First-principles data

r²SCAN+rVV10 run on CsPb2BiBr8 (P2/m) finished: hole mass (at 16° from the normal to the ab plane) = 0.71 m_e, hole mass (along b) = 1.0 m_e, hole mass (at 16° from a) = 1.5 m_e